Simulation summary

PBE+D3(BJ) run on Bi2Sb4Se3Te6 (C2/m), 2D form, 1L nanosheet finished: ionization energy = 5.05 eV
SevenNet-0 (machine-learned potential) run on BiSbSe3, 2D form finished: ΔEf = -0.34 eV/atom
PET-MAD-S 1.6 (machine-learned potential) run on Ga2Te3 (Cc), (010)-oriented surface, 12.9 Å thick finished: specific surface energy = 0.30 J/m²
HSE06 hybrid DFT run on ordered In0.5Al0.5As (P1), neutral As monovacancy (V(As)) (site 1 of 6), calculated in a cell of 24 atoms finished: calculated widest gap in the density of states around EF = 0.623 eV, calculated HOMO-LUMO gap = 0.000 eV
DFT-LDA run on ordered W0.75Mo0.25S2 (Pmm2), neutral W monovacancy (V(W)) (site 3 of 3), 24-atom simulation cell, with respect to the elemental phases (remark: doubtful: it includes the strain energy of another functional's geometry) finished: E_form = 6.66 eV
SCAN run on Ti2HfCN2 (I4/mmm), neutral N interstitial (N(i)), 30-atom simulation cell, with respect to the elemental phases (remark: doubtful: it includes the strain energy of another functional's geometry) finished: E_form = 2.32 eV
DFT (PBEsol) run on rhombohedral BiAlO3, Hg substitutional on Al (Hg(Al)), substituted fraction x = 1/8 finished: lattice constant a = 5.463 Å, unit-cell edge length c = 13.36 Å, ⟨d⟩ from the doped site to its 6 NNs = 2.319 Å, change in cell volume per atom = 4.676 %
DFT (PBEsol) run on ordered Ta0.5Nb0.5As (Imm2), in-plane biaxial strain of +0.5%, (001)-oriented, i.e. {001} in the tetragonal setting finished: lattice constant a = 3.442 Å, b-axis lattice constant = 3.460 Å, unit-cell edge length c = 11.55 Å
HSE03 run on MgFe2O4 (I41/amd), neutral Mg-on-Fe antisite (Mg(Fe)), calculated in a cell of 28 atoms finished: calculated widest gap in the density of states around EF = 0.836 eV, calculated HOMO-LUMO gap = 0.509 eV, net μ_spin per cell = 6 μ_B, maximum atom-resolved spin moment = 4.217 μ_B
DFT (PBEsol) run on LaNi2Ge2 (I4/mmm) finished: ΔEf = -0.73 eV/atom
DFT (PBEsol) run on Cu2CdSn (P-6m2) (remark: doubtful: it includes the strain energy of another functional's geometry) finished: ΔEf = 0.09 eV/atom
DFT-LDA run on In2GaAlAsN3 (Pm) finished: mean atomic volume = 15.3 Å³ per atom
PET-OMat-S (machine-learned potential) run on Al6As5P (Cm) finished: ΔEf = -0.50 eV/atom
DFT-LDA run on NbIrSi (Pnma), (001) surface, 7.3 Å film finished: density of states N(E) averaged over approximately EF ± 0.2 eV = 0.789 states/eV per atom
HSE06+D3(BJ) run on GaTe, 2D form finished: CBM depth below vacuum = 3.35 eV
SevenNet-l3i5 (machine-learned potential) run on Mo6C5 (C2/m), (110)-oriented surface, 13.2 Å thick finished: specific surface energy = 2.09 J/m²
HSE06@PBE run on rutile SnO2 (P42/mnm) finished: calculated minimum vertical band gap = 2.473 eV; vs measured: band gap = 3.7 eV (n-type)
r2SCAN meta-GGA run on HgZnSSe (R3m), (11-20) surface, 16.3 Å film (remark: doubtful: it includes the strain energy of another functional's geometry) finished: specific surface energy = 0.31 J/m²
EAM (force field) run on Au (I4/mmm), (100)-oriented surface, 15.2 Å thick finished: specific surface energy = 1.49 J/m²; vs measured: Au (Fm-3m): mean surface energy = 1.41 J/m² (near melting point)
DFT (PBEsol) run on TiAl2, film with its surfaces parallel to the (001) planes, ca. 12 Å thick finished: density of states at the Fermi level = 0.384 states/eV per atom
PET-OMat-S (machine-learned potential) run on ordered Hf0.25Zr0.75N (Pm-3m), Ti substitutional on Hf (Ti(Hf)), substituted fraction x = 1/4 finished: ΔE_sub = 0.37 eV
RPBE run on Ta2NbVTeSe7, sheet (remark: doubtful) finished: work function φ = 4.72 eV
PW91 run on W6Mo (R-3), (11-20) surface, 6.0 Å film finished: work function φ = 4.08 eV
revPBE run on ordered GaAs0.2Sb0.8 (I-4m2), (100)-oriented surface, 6.5 Å thick finished: ionization energy = 4.42 eV